Computed values

At the r2SCAN+U level, Cu4O(PO4)2 (P-1) shows a distance between the nearest phosphorus and oxygen atoms of 1.52 Å and a distance between the nearest copper and oxygen atoms of 1.90 Å.
At the r2SCAN+rVV10 level, Cs5NaAs2 (P63/mmc) shows a n(Cs 5p) per atom summed over filled states of 6.0, a DOS-weighted average of E − E_VBM over occupied Cs 5p states of -9.98 eV, a n(As 4s) per atom summed over filled states of 1.8, a DOS-weighted average of E − E_VBM over occupied As 4s states of -8.51 eV, a n(As 4p) per atom summed over filled states of 4.7 and a DOS-weighted average of E − E_VBM over occupied As 4p states of -0.46 eV.
According to r2SCAN, RbInW2O8 (P-3m1) has a Pugh ratio (K/G) of 1.75, a longitudinal sound velocity of 3.33 km s⁻¹, a shear-wave speed c_s of 1.90 km s⁻¹, a Debye velocity of 2.11 km s⁻¹, a Debye characteristic temperature of 236 K and a glass limit of κ_lat of 0.56 W m⁻¹ K⁻¹.
According to r2SCAN, wurtzite AlAs (P63mc) has a second-order elastic constant C11 of 140 GPa, a second-order elastic constant C12 of 51.2 GPa, a second-order elastic constant C13 of 34.8 GPa, a second-order elastic constant C33 of 161 GPa and a second-order elastic constant C44 of 35.8 GPa.